Relaxed structures from a DFT study of these cases:
- N on O's site with added H near the interface of amorphous Al2O3 on amorphous InGaZnO4
- N on O's site near the interface of amorphous Al2O3 on amorphous InGaZnO4

They can include metastable forms and reference structures, such as a clean host or a free molecule. Learned potentials proposed many of the starting structures, and made any amorphous part.

A periodic cell (Al52Ga20HIn20NO157Zn20), relaxed in r2SCAN:
271
Lattice="11 0 0 0 11 0 0 0 25.6374" pbc="T T T"
O 7.451 9.462 0.207
O 0.34 9.865 0.184
Ga 8.293 3.704 0.305
In 2.488 3.772 0.467
O 5.586 7.096 0.646
Zn 3.561 0.412 0.705
Zn 6.997 0.308 0.81
In 9.386 9.18 0.811
O 9.052 5.319 0.937
Ga 5.64 5.141 1.073
In 3.517 7.381 1.149
O 5.776 3.137 1.219
In 10.981 6.119 1.196
O 1.372 7.67 1.155
O 3.783 5.168 1.495
O 2.87 1.996 1.607
Zn 10.883 2.8 1.613
O 0.284 0.891 1.675
O 3.302 9.734 1.735
O 8.973 2.729 1.754
Zn 1.384 9.541 1.872
O 0.919 4.36 2.055
Zn 8.077 6.39 2.224
O 8.682 10.667 2.236
O 9.365 7.761 2.391
O 5.961 0.462 2.525
O 6.493 5.579 2.69
Ga 5.659 2.268 2.822
Ga 10.249 0.223 3.009
O 3.835 7.285 3.243
Ga 2.637 1.899 3.418
Zn 3.935 4.809 3.491
O 0.269 9.667 3.489
Zn 8.696 2.742 3.646
O 0.382 6.543 3.597
In 4.049 9.502 3.665
O 4.188 2.83 3.775
Ga 0.798 4.597 3.888
H 9.495 5.189 3.911
In 7.256 10.416 3.887
O 5.946 8.858 4.028
O 1.138 2.72 4.131
O 6.878 2.772 4.13
Ga 10.19 8.058 4.099
O 9.854 4.373 4.301
Zn 2.161 7.075 4.252
O 2.892 0.314 4.417
O 9.825 1.267 4.463
In 5.979 6.76 4.47
O 2.367 5.139 4.74
O 8.858 9.389 4.91
O 8.104 6.535 5.02
O 5.053 4.949 5.099
Zn 1.393 10.118 5.085
O 2.724 8.704 5.197
Ga 5.953 3.385 5.629
O 7.172 0.397 5.738
Zn 0.335 2.179 5.824
O 10.626 7.892 5.909
In 9.273 0.114 6.179
In 8.897 4.816 6.241
Zn 3.326 1.016 6.424
O 5.424 7.208 6.474
O 4.54 2.554 6.568
In 2.865 4.17 6.585
In 8.533 7.945 6.595
O 0.372 10.728 6.578
O 1.898 2.274 6.939
O 9.887 2.936 6.916
N 7.111 4.058 6.995
In 3.823 8.329 6.999
O 0.967 4.872 7.226
Zn 0.369 6.633 7.165
O 4.305 10.464 7.184
Zn 5.823 5.553 7.428
In 6.465 10.878 7.643
O 9.332 6.285 7.706
O 1.776 7.935 7.745
O 7.296 8.927 7.911
Ga 0.81 9.545 7.957
O 8.574 0.513 8.076
O 4.189 4.634 8.172
In 8.134 2.616 8.319
Ga 4.607 2.775 8.567
In 0.292 3.433 8.644
O 6.202 1.822 8.652
O 10.216 9.216 8.82
O 4.255 8.47 9.077
O 3.559 1.301 9.176
Ga 3.954 10.412 9.15
Zn 8.332 5.643 9.317
O 6.271 6.113 9.331
O 2.033 10.078 9.274
O 10.965 1.505 9.521
O 9.261 3.95 9.541
Zn 2.346 7.852 9.712
In 6.402 8.28 9.722
O 5.788 10.429 9.777
In 9.561 0.05 9.949
Zn 1.728 0.944 9.866
O 1.827 3.921 9.987
Ga 4.822 5.326 10.282
Ga 10.088 8.045 10.296
O 4.733 3.465 10.417
O 8.399 7.27 10.415
O 0.619 7.073 10.47
Zn 6.24 1.258 10.576
O 8.166 1.498 10.556
O 3.346 6.474 10.695
Ga 3.038 3.037 11.166
O 9.876 9.535 11.421
In 9.247 2.909 11.597
In 1.373 5.395 11.572
O 2.253 1.46 11.666
O 3.408 9.347 11.819
O 5.534 5.984 12.001
Ga 4.306 7.534 11.986
O 5.947 8.556 11.98
O 10.976 3.829 12.102
Zn 7.603 6.348 12.086
O 5.288 1.244 12.23
O 8.186 4.564 12.39
Zn 4.997 10.367 12.396
O 2.948 4.283 12.495
O 10.198 1.218 12.781
Ga 1.034 1.333 13.021
Ga 9.861 9.011 13.183
O 8.364 7.811 13.299
Ga 2.317 9.127 13.311
Zn 4.436 4.951 13.416
O 3.315 7.35 13.503
O 0.595 8.286 13.466
Ga 5.978 2.061 13.691
O 0.726 5.604 13.692
O 7.827 2.216 13.81
Ga 6.739 8.502 13.794
Al 0.045 4.019 13.863
O 1.575 10.793 13.881
O 5.927 3.872 14
Al 7.812 4.077 14.048
O 6.271 10.242 14.074
O 1.055 2.647 14.307
Al 0.703 6.989 14.691
O 9.557 9.973 14.688
In 9.354 1.091 14.778
O 9.534 3.896 14.824
O 7.515 5.601 15.03
O 3.162 9.26 15.084
O 5.777 7.639 15.222
O 4.182 5.72 15.348
Al 3.704 7.535 15.321
O 5.343 1.477 15.372
Al 1.991 10.473 15.613
O 10.269 7.253 15.665
Al 6.215 10.963 15.681
O 3.108 3.425 15.845
Al 5.88 5.702 15.825
O 2.039 6.803 15.783
Al 8.697 6.505 16.046
Al 1.435 2.55 16.079
Al 2.531 5.079 16.114
O 7.854 0.324 16.228
Al 9.886 8.994 16.172
O 2.287 1.023 16.294
O 10.579 1.896 16.411
Al 4.632 2.779 16.412
O 0.747 4.281 16.395
O 8.224 8.248 16.373
O 0.559 9.673 16.368
Al 9.89 3.597 16.662
O 5.789 4.109 16.764
O 5.577 9.777 16.807
Al 6.549 8.232 16.936
O 8.116 2.81 17.22
O 8.954 5.149 17.198
O 4.012 7.7 17.303
O 6.668 6.403 17.37
Al 7.319 4.314 17.616
O 2.793 10.203 17.726
Al 7.937 1.162 17.772
O 4.343 1.95 17.931
O 2.641 5.233 17.887
Al 4.246 9.337 17.866
Al 2.687 1.071 18.142
O 1.569 2.536 18.106
Al 1.061 9.596 18.07
Al 2.788 6.903 18.338
O 10.319 3.487 18.519
Al 1.161 4.324 18.475
O 10.189 9.083 18.46
O 1.415 7.966 18.581
O 6.527 0.546 18.664
Al 10.925 1.791 18.697
O 6.773 8.507 18.724
O 9.359 0.804 18.753
O 0.132 5.755 18.837
O 0.879 0.177 18.864
Al 7.224 6.783 19.144
Al 9.485 5.04 19.196
Al 10.719 7.43 19.242
O 7.476 4.737 19.329
O 8.962 6.833 19.337
Al 5.156 1.523 19.474
Al 9.511 10.277 19.625
O 4.592 9.353 19.657
Al 6.42 9.975 19.795
O 3.386 0.905 19.895
O 3.486 6.761 19.963
O 1.858 4.253 20.298
O 5.979 6.391 20.368
O 0.451 1.878 20.493
O 6.007 2.803 20.479
O 8.033 10.159 20.518
Al 0.99 0.166 20.734
Al 6.174 4.623 20.785
Al 4.869 7.763 20.765
O 5.61 0.353 20.895
O 9.777 4.699 20.928
O 2.119 9.755 20.866
Al 3.799 10.493 20.948
Al 2.956 5.452 21.018
O 0.133 7.458 20.977
O 10.475 10.295 21.069
Al 1.316 3.016 21.442
O 6.222 8.775 21.492
O 4.381 4.556 21.633
Al 1.702 8.139 21.746
Al 6.596 1.654 21.835
Al 0.073 5.76 21.785
O 3.627 8.199 22.037
O 1.841 6.248 22.144
Al 7.617 9.607 22.144
O 8.271 2.307 22.252
O 7.205 4.824 22.315
Al 8.894 4.157 22.375
O 2.692 2.445 22.499
O 1 0.414 22.562
O 0.429 3.952 22.622
O 3.903 10.929 22.765
Al 4.146 3.359 22.926
Al 10.633 10.173 22.858
O 7.016 0.083 23.05
O 9.07 9.027 23.007
O 9.795 5.893 23.084
O 5.609 2.372 23.166
Al 2.486 0.831 23.294
O 0.805 8.804 23.257
O 5.037 6.373 23.635
Al 6.591 5.698 23.732
Al 4.125 7.825 23.656
Al 9.265 7.398 23.761
Al 5.368 10.778 23.776
Al 8.683 1.66 23.868
O 9.982 0.463 24.203
O 9.308 3.494 24.209
Al 0.084 3.943 24.315
O 7.575 7.11 24.26
O 5.305 9.068 24.254
O 4.051 3.45 24.71
O 2.829 7.936 24.817
O 2.182 0.506 24.958
Al 1.06 8.323 24.982
Al 5.688 2.567 25.069
O 6.682 4.543 25.128
O 7.518 1.929 25.216
O 1.019 5.132 25.192
O 10.287 7.635 25.193
Al 6.476 8.162 25.213
O 5.207 0.741 25.282
O 0.565 2.549 25.317
Al 0.467 0.705 25.456

A periodic cell (Al52Ga20HIn20NO157Zn20, charge +1, net moment 1 μB), relaxed in r2SCAN:
271
Lattice="11 0 0 0 11 0 0 0 25.6374" pbc="T T T"
O 7.469 9.472 0.224
O 0.296 9.87 0.208
Ga 8.315 3.704 0.354
In 2.526 3.817 0.494
Zn 3.577 0.445 0.716
O 5.579 7.118 0.664
Zn 7.046 0.319 0.819
In 9.363 9.076 0.899
Ga 5.731 5.199 1.119
O 9.097 5.248 1.093
In 3.529 7.396 1.146
O 5.83 3.157 1.228
In 10.997 6.13 1.196
O 1.397 7.698 1.158
O 3.839 5.193 1.54
O 2.95 2.043 1.634
Zn 10.903 2.837 1.617
O 0.348 0.918 1.694
O 8.994 2.624 1.74
O 3.319 9.763 1.748
Zn 1.399 9.59 1.851
O 0.957 4.38 2.066
O 8.695 10.646 2.255
O 5.969 0.46 2.543
O 9.373 7.69 2.477
O 6.566 5.567 2.732
Ga 5.711 2.281 2.814
Zn 8.458 5.926 2.861
Ga 10.252 0.277 2.981
O 3.941 7.344 3.261
Ga 2.672 1.965 3.433
Zn 3.918 4.803 3.513
O 0.295 9.722 3.477
Zn 8.776 2.872 3.637
O 0.496 6.622 3.558
In 4.082 9.61 3.664
O 4.264 2.855 3.829
Ga 0.691 4.667 3.892
In 7.289 10.448 3.904
Ga 10.311 8.101 4.044
O 1.184 2.777 4.144
O 6.925 2.818 4.112
O 9.807 4.483 4.207
Zn 2.243 7.086 4.215
O 5.921 8.961 4.239
In 5.92 6.827 4.324
O 2.912 0.375 4.44
O 9.857 1.312 4.447
O 2.337 5.156 4.743
O 8.905 9.47 4.945
O 7.976 6.606 4.989
Zn 1.393 10.193 5.057
O 5.02 5.049 5.182
O 2.713 8.75 5.16
Ga 5.913 3.4 5.561
O 7.168 0.49 5.731
Zn 0.329 2.25 5.782
O 10.665 7.881 5.861
In 8.862 4.84 6.048
In 9.284 0.221 6.164
Zn 3.285 1.056 6.423
O 5.371 7.292 6.526
In 8.628 7.993 6.519
O 4.511 2.598 6.58
In 2.843 4.183 6.561
O 0.373 10.748 6.573
O 9.867 2.92 6.911
N 7.117 4.067 6.918
H 6.046 7.936 6.935
O 1.86 2.305 6.981
In 3.657 8.405 6.992
Zn 0.34 6.599 7.121
O 4.269 10.485 7.167
O 0.996 4.882 7.3
Zn 5.798 5.48 7.365
O 9.303 6.266 7.607
In 6.437 10.901 7.583
O 1.707 7.934 7.745
O 7.087 8.802 7.697
Ga 0.751 9.553 7.929
O 8.523 0.494 8.071
In 8.104 2.642 8.235
O 4.16 4.661 8.2
Ga 4.576 2.773 8.571
In 0.261 3.415 8.62
O 6.184 1.85 8.657
O 10.131 9.197 8.745
O 4.216 8.479 9.048
Ga 3.942 10.416 9.127
O 3.542 1.283 9.158
Zn 8.292 5.653 9.2
O 6.23 6.133 9.253
O 1.994 10.06 9.256
O 10.961 1.489 9.489
O 9.199 3.946 9.549
Zn 2.292 7.921 9.724
In 6.377 8.282 9.693
O 5.812 10.409 9.695
Zn 1.717 0.935 9.848
In 9.54 0.065 9.913
O 1.671 3.937 10.122
Ga 4.756 5.334 10.171
Ga 10.044 8.047 10.24
O 8.35 7.285 10.336
O 4.638 3.478 10.419
O 0.576 7.093 10.451
Zn 6.216 1.216 10.553
O 8.132 1.448 10.578
O 3.291 6.487 10.662
Ga 2.979 3.057 11.216
O 9.875 9.547 11.362
O 2.287 1.422 11.646
In 9.084 2.946 11.567
In 1.431 5.49 11.574
O 3.38 9.328 11.805
O 5.506 5.974 11.915
Ga 4.299 7.527 11.945
Zn 7.559 6.374 12.028
O 5.925 8.56 11.954
O 5.258 1.224 12.204
O 10.906 3.419 12.341
O 8.217 4.638 12.406
Zn 4.945 10.359 12.423
O 2.893 4.293 12.564
O 10.25 1.213 12.74
Ga 1.103 1.259 13.015
Ga 9.844 8.994 13.109
O 8.337 7.833 13.234
Ga 2.299 9.073 13.307
Zn 4.46 4.955 13.378
O 0.567 8.235 13.397
O 0.476 5.544 13.487
O 3.304 7.297 13.452
Ga 5.969 2.043 13.656
O 7.826 2.193 13.667
Ga 6.719 8.503 13.778
O 1.572 10.72 13.894
O 5.939 3.859 13.962
Al 7.806 4.072 14.034
Al 0.104 3.928 14.116
O 6.236 10.236 14.07
O 1.11 2.486 14.336
Al 0.624 6.893 14.573
O 9.567 10.013 14.587
In 9.339 1.145 14.784
O 9.458 3.721 14.859
O 7.529 5.589 15.02
O 3.148 9.195 15.068
O 5.788 7.623 15.207
O 4.192 5.693 15.334
Al 3.672 7.479 15.294
O 5.363 1.485 15.357
O 1.992 6.714 15.623
O 10.226 7.222 15.576
Al 2.002 10.414 15.65
Al 6.202 10.957 15.682
Al 5.892 5.703 15.816
O 3.127 3.397 15.851
O 0.703 4.265 15.996
Al 9.89 8.985 16.024
Al 1.476 2.503 16.089
Al 2.506 5.037 16.066
Al 8.662 6.505 16.081
O 7.852 0.335 16.204
O 2.311 0.978 16.308
Al 4.651 2.768 16.424
O 8.245 8.287 16.35
O 0.52 9.648 16.373
O 10.595 1.868 16.472
Al 9.853 3.553 16.686
O 5.807 4.11 16.762
O 5.559 9.755 16.797
Al 6.574 8.246 16.927
O 8.972 5.128 17.191
O 8.125 2.787 17.258
O 6.731 6.413 17.337
O 3.968 7.641 17.276
Al 7.33 4.299 17.629
O 2.772 10.14 17.691
Al 7.941 1.128 17.785
O 2.528 5.211 17.837
O 4.353 1.929 17.933
Al 4.228 9.281 17.856
Al 2.685 1.038 18.149
O 1.587 2.578 18.053
Al 1.024 9.57 18.091
Al 2.771 6.858 18.355
O 10.37 3.503 18.499
Al 10.934 1.772 18.647
O 1.412 7.93 18.568
O 10.236 9.088 18.585
O 6.528 0.516 18.657
Al 1.2 4.291 18.674
O 6.779 8.497 18.713
O 0.925 0.199 18.834
O 9.369 0.791 18.759
O 0.159 5.732 18.924
Al 7.237 6.779 19.15
Al 9.493 5.036 19.222
O 7.495 4.734 19.331
O 8.977 6.824 19.32
Al 10.731 7.43 19.287
Al 5.163 1.504 19.483
O 4.582 9.321 19.645
Al 9.507 10.284 19.674
Al 6.414 9.953 19.807
O 3.382 0.881 19.889
O 3.494 6.708 19.959
O 1.927 4.211 20.361
O 5.983 6.375 20.353
O 0.488 1.904 20.452
O 6.019 2.788 20.484
O 8.023 10.157 20.535
Al 1.008 0.186 20.73
Al 6.182 4.611 20.808
Al 4.871 7.744 20.764
O 5.6 0.335 20.888
O 9.781 4.689 20.948
O 2.109 9.749 20.864
O 0.126 7.467 21.019
Al 3.8 10.472 20.958
Al 2.982 5.452 21.084
O 10.478 10.357 21.098
Al 1.331 2.977 21.503
O 6.226 8.758 21.475
O 4.41 4.554 21.666
Al 0.07 5.764 21.817
Al 1.693 8.154 21.777
Al 6.607 1.637 21.857
O 3.629 8.19 22.031
O 1.839 6.253 22.163
Al 7.61 9.597 22.162
O 8.279 2.314 22.272
O 7.211 4.833 22.328
Al 8.896 4.166 22.404
O 2.721 2.446 22.541
O 1.028 0.463 22.55
O 0.439 3.954 22.64
O 3.91 10.915 22.776
Al 10.638 10.216 22.88
O 6.998 0.074 23.04
Al 4.173 3.362 22.962
O 9.078 9.04 23.014
O 9.788 5.901 23.096
O 5.626 2.37 23.181
Al 2.507 0.827 23.323
O 0.81 8.845 23.275
O 5.045 6.379 23.633
Al 4.141 7.837 23.66
Al 6.603 5.71 23.752
Al 9.27 7.415 23.773
Al 5.374 10.781 23.799
Al 8.72 1.7 23.89
O 10.011 0.497 24.196
O 9.329 3.511 24.232
Al 0.111 3.943 24.338
O 7.581 7.127 24.271
O 5.327 9.068 24.262
O 4.082 3.465 24.739
O 2.835 7.961 24.81
O 2.182 0.482 24.98
Al 1.063 8.351 24.999
Al 5.716 2.578 25.09
O 7.533 1.931 25.218
O 6.724 4.57 25.151
O 1.049 5.145 25.194
O 10.3 7.618 25.208
Al 6.493 8.171 25.244
O 5.221 0.751 25.299
O 0.596 2.554 25.331
Al 0.468 0.71 25.478

A periodic cell (Al52Ga20HIn20NO157Zn20, charge +6), relaxed in r2SCAN:
271
Lattice="11 0 0 0 11 0 0 0 25.6374" pbc="T T T"
Ga 8.308 3.659 0.203
O 7.525 9.43 0.325
O 0.282 9.856 0.26
In 2.552 3.842 0.463
Zn 3.533 0.477 0.644
Zn 6.883 0.221 0.673
O 5.7 7.135 0.755
Ga 5.766 5.224 1.006
O 8.954 5.262 0.964
In 10.93 6.086 0.986
In 9.406 9.051 1.03
In 3.564 7.456 1.12
O 5.852 3.171 1.18
O 1.404 7.638 1.18
O 9.035 2.567 1.532
Zn 10.937 2.802 1.536
O 3.877 5.226 1.504
O 0.424 0.902 1.728
O 3.161 2.151 1.684
O 3.382 9.802 1.677
Zn 1.491 9.573 1.811
O 0.765 4.433 2.14
O 5.929 0.293 2.526
O 9.749 7.463 2.458
Ga 5.81 2.142 2.63
Zn 8.47 5.828 2.737
O 8.843 10.41 2.67
O 6.416 5.409 2.863
Ga 10.428 0.214 3.096
O 4.216 7.594 3.163
Zn 4.374 4.765 3.343
Ga 2.857 1.965 3.445
Zn 8.919 2.799 3.398
O 0.495 9.639 3.534
In 4.346 9.855 3.521
O 7.17 2.267 3.92
Ga 10.758 7.906 3.943
O 4.62 2.823 3.997
O 9.557 4.559 4.043
Ga 0.514 4.74 3.95
O 1.036 6.541 4.004
In 6.137 7.206 4.005
O 3.019 0.382 4.327
O 1.623 3.049 4.282
In 7.447 10.909 4.258
O 10.054 1.453 4.374
Zn 2.841 7.035 4.514
O 6.051 9.26 4.604
O 8.125 6.923 4.733
Zn 1.733 10.046 4.989
O 3.62 5.291 5.064
O 3.149 8.762 5.324
Ga 5.989 2.543 5.423
Zn 0.045 2.46 5.641
In 8.447 5.098 5.741
O 10.601 8.065 5.773
O 6.315 0.834 5.879
O 8.658 10.228 5.896
In 2.496 3.855 6.048
O 0.501 4.605 5.954
O 5.68 6.771 6.041
O 6.89 3.898 6.371
Zn 5.178 5.05 6.544
In 8.583 8.21 6.504
Zn 0.176 6.37 6.638
In 4.837 8.541 6.624
O 0.953 10.524 6.723
O 4.33 3.216 6.874
Zn 2.62 0.606 7.121
O 1.541 2.266 7.055
O 9.711 2.355 7.166
In 9.927 0.16 7.268
O 9.233 6.195 7.332
O 4.303 10.482 7.309
O 1.625 7.242 7.576
O 6.877 8.8 7.681
Ga 0.914 8.923 7.686
In 6.512 10.908 7.699
O 10.177 9.008 8.386
Ga 4.356 2.448 8.549
In 8.024 2.62 8.519
O 8.35 0.359 8.635
O 6.085 1.873 8.657
In 0.23 2.901 8.684
O 5.049 5.423 8.717
O 4.438 8.218 8.864
O 3.229 1.017 9.06
O 7.112 5.064 9.052
N 6.174 5.864 9.108
Zn 2.693 7.361 9.118
Ga 3.925 10.084 9.145
Zn 9.253 5.706 9.236
O 2.063 9.484 9.171
O 10.935 0.881 9.304
O 9.459 3.793 9.542
In 6.393 8.316 9.753
O 5.677 10.393 9.846
O 1.562 3.927 9.882
Zn 1.548 0.106 10.053
Ga 9.966 8.209 10.051
O 4.203 3.286 10.176
O 10.796 6.587 10.237
O 8.251 7.419 10.175
In 9.347 0.35 10.595
Zn 6.061 1.225 10.602
O 7.891 1.859 10.7
O 2.988 6.511 10.78
Ga 4.055 4.971 10.872
Ga 2.554 2.805 11.023
O 9.965 9.528 11.338
O 1.869 1.247 11.537
In 1.002 5.422 11.513
O 5.404 5.822 11.749
In 9.071 3.141 11.773
O 3.352 9.43 11.786
Zn 8.035 6.601 11.955
Ga 4.138 7.609 11.972
O 5.854 8.389 11.979
O 5.092 1.292 12.224
O 10.915 3.76 12.226
O 2.922 4.217 12.231
O 8.054 4.818 12.396
H 5.705 5.198 12.469
Zn 4.873 10.401 12.517
O 9.982 1.115 12.574
Ga 0.803 1.218 13.039
O 8.332 8.009 13.209
Ga 9.876 9.094 13.187
O 0.54 8.277 13.347
Ga 2.25 9.147 13.312
O 3.215 7.385 13.485
Ga 5.886 2.15 13.614
O 0.703 5.651 13.593
O 7.735 2.372 13.706
O 5.74 4 13.715
Ga 6.653 8.503 13.806
O 1.451 10.759 13.892
Al 7.7 4.236 14.049
Zn 3.807 4.373 13.95
O 6.192 10.272 14.021
Al 0.065 4.074 14.071
O 1.03 2.575 14.195
Al 0.612 7.032 14.635
O 9.532 10.073 14.667
In 9.156 1.147 14.797
O 9.402 3.948 14.764
O 7.394 5.72 14.985
O 3.15 9.325 15.019
O 5.678 7.691 15.207
O 5.279 1.57 15.294
Al 3.612 7.59 15.325
O 4.062 5.779 15.368
Al 6.087 0.011 15.648
O 10.159 7.309 15.568
O 3.092 3.514 15.656
O 1.928 6.878 15.742
Al 1.977 10.491 15.656
Al 5.775 5.83 15.829
Al 1.321 2.542 16.008
O 0.669 4.318 15.956
Al 2.363 5.16 16.119
Al 8.594 6.579 16.051
O 7.722 0.396 16.185
O 2.267 1.093 16.233
Al 9.835 9.051 16.184
O 10.482 1.961 16.274
O 8.143 8.34 16.307
O 0.521 9.684 16.331
Al 4.577 2.825 16.408
Al 9.743 3.62 16.633
O 5.747 4.167 16.646
O 5.484 9.819 16.776
Al 6.501 8.316 16.949
O 8.882 5.19 17.134
O 8.038 2.852 17.179
O 6.627 6.47 17.342
O 3.918 7.723 17.279
Al 7.245 4.373 17.589
O 2.725 10.236 17.62
Al 7.847 1.205 17.767
O 4.258 2.032 17.907
O 2.488 5.247 17.856
Al 4.169 9.362 17.863
O 1.486 2.629 17.982
Al 0.995 9.624 18.046
Al 2.608 1.115 18.113
O 10.277 3.534 18.443
Al 2.717 6.921 18.355
O 10.13 9.13 18.396
O 6.438 0.592 18.63
O 1.355 8 18.569
O 9.311 0.841 18.684
Al 10.862 1.833 18.703
Al 1.135 4.335 18.668
O 6.727 8.562 18.712
O 0.861 0.244 18.795
O 0.091 5.769 18.85
Al 7.182 6.839 19.147
Al 9.422 5.082 19.197
Al 10.678 7.463 19.246
O 7.436 4.786 19.292
O 8.925 6.878 19.287
Al 5.085 1.575 19.462
O 4.529 9.385 19.634
Al 9.453 10.316 19.591
O 3.324 0.933 19.848
Al 6.358 10.021 19.8
O 3.447 6.762 19.947
O 1.893 4.243 20.33
O 0.445 1.931 20.438
O 5.956 2.853 20.44
O 5.943 6.433 20.359
O 7.983 10.221 20.487
Al 0.97 0.198 20.697
Al 4.825 7.798 20.75
Al 6.137 4.663 20.784
O 2.086 9.777 20.838
O 5.55 0.402 20.876
O 9.75 4.723 20.909
Al 3.755 10.53 20.93
O 0.091 7.494 20.975
O 10.448 10.339 21.012
Al 2.942 5.493 21.069
Al 1.316 3 21.469
O 6.176 8.834 21.462
O 4.372 4.613 21.675
Al 1.667 8.169 21.75
Al 6.572 1.7 21.787
Al 0.031 5.793 21.792
O 3.601 8.198 22.036
O 1.791 6.279 22.147
Al 7.602 9.629 22.113
O 8.247 2.327 22.207
O 7.188 4.852 22.287
Al 8.874 4.162 22.36
O 0.977 0.468 22.513
O 2.686 2.45 22.516
O 0.409 3.962 22.593
Al 10.605 10.205 22.82
O 3.873 10.922 22.754
Al 4.132 3.377 22.924
O 7.027 0.114 23.029
O 9.059 9.052 22.959
O 5.586 2.379 23.131
O 9.774 5.91 23.086
Al 2.458 0.826 23.29
O 0.786 8.857 23.261
Al 6.59 5.743 23.695
O 5.038 6.439 23.746
Al 9.265 7.439 23.733
Al 4.138 7.898 23.66
Al 5.361 10.809 23.727
Al 8.634 1.596 23.799
O 9.983 0.464 24.176
O 9.324 3.468 24.171
O 7.585 7.139 24.238
Al 0.106 3.862 24.278
O 5.355 9.113 24.286
O 4.064 3.467 24.711
O 2.837 8.027 24.825
O 2.144 0.463 24.955
Al 5.708 2.601 25.006
Al 1.054 8.377 24.984
O 7.48 1.906 25.148
O 6.683 4.549 25.067
O 1.056 5.063 25.161
O 10.287 7.64 25.191
Al 6.528 8.172 25.227
O 5.195 0.767 25.256
O 0.623 2.515 25.314
Al 0.429 0.674 25.458
